formula & symmetry & system & theory & D(E) averaged from about 0.4 eV below to about 0.4 eV above E$_{F}$ [states/eV per atom] \\
\hline
NbTi$_{3}$C$_{2}$ & Imm2, no. 44 & $\mathrm{V_{Ti}}$ (q = 0) center (site 3 of 3), 24-atom simulation cell & r2SCAN meta-GGA & 0.575 \\